Simulation summary

* 3C-Ag: GGA-PBEsol (remark: doubtful) density of states within about 0.4 eV of the Fermi level 0.262 states/eV per atom
* ordered Hf₀.₅Zr₀.₅H₂ (R-3m, #166): AM05 density of states within about 0.4 eV of the Fermi level 0.293 states/eV per atom